DFT results

| Crystal | System | Method | Remark | Result |
|---|---|---|---|---|
| 3C-silicon carbide | Cd substitutional on Si, 1 × 10^20 defects per cm^3, each with charge +1 and 3 unpaired electrons, no phonon scattering by free carriers | HSE06 (partly with r²SCAN force constants) + T-matrix and Boltzmann transport | the same calculation in r2SCAN missed its lab check on dopants that give free carriers; the defect's scattering is probably a little low; leaves out scattering by the defect's spin or reorientation; from a small supercell, whose images affect the defect strongly | average inverse phonon lifetime due to defects at 2 THz 1.6 ns⁻¹; average inverse phonon lifetime due to defects at 3 THz 35 ns⁻¹; average inverse phonon lifetime due to defects at 4 THz 640 ns⁻¹; average inverse phonon lifetime due to defects at 6 THz 53 ns⁻¹; average inverse phonon lifetime due to defects at 8 THz 89 ns⁻¹; average inverse phonon lifetime due to defects at 12 THz 100 ns⁻¹ |
| the aqueous cleavage of the Ge-Ge bond of Ge(GeH3)(OH)2-GeH3 (a cluster model of germanium) by NH3 | 3 further explicit waters, etchant at 1 mol/L, direct path with no adduct | ωB97M-V/SMD//B3LYP-D4 | this method missed its lab check | Gibbs free energy of the reactant complex relative to the separated reactants at 25 °C 20.0 kJ/mol; ΔG(TS1) vs. separated reactants (Ge-N forms, Ge-Ge breaks, 25 °C) 120.6 kJ/mol; G_rel of the intermediate after bond scission and attachment of a new group to the center (25 °C, reference: separated reactants) 116.8 kJ/mol; ΔG‡(TS2, H transfer) measured from the separated reactants at 25 °C 131.7 kJ/mol; relative Gibbs energy of the post-reaction complex (25 °C, separated reactants as zero) 23.0 kJ/mol |
| one Hf atom on free-standing monolayer 1H-MoS2 with one S vacancy in the upper face | where it lands from below | r²SCAN+rVV10 | - | Bader charge on the Hf atom 1.53 e; Hirshfeld moment on Hf 0.99 Bohr magnetons; spin moment of the whole cell (N↑ − N↓) 4 Bohr magnetons; shortest Hf–S interatomic distance 2.31 Å; shortest Hf–Mo interatomic distance 3.25 Å |
| amorphous In-Ga-Zn oxide (In:Ga:Zn = 2:1:1) | Zn atom (with a share of the trapped electrons; neighbours O at 1.92 and 1.95 Å; nearest metal Ga at 2.45 Å; 1.55 Å from the defect) at an O vacancy (charge 0; the missing O was bonded to 1 In, 1 Ga and 1 Zn; nearest metals Zn at 1.5 Å, Ga at 1.7 Å, In at 2.1 Å, Ga at 2.9 Å and Zn at 3.5 Å) | r²SCAN | such values missed their lab check; a learned potential made the glass | C_Q (e²qQ/h) of ⁶⁷Zn 44.8 MHz; EFG tensor asymmetry 0.45 |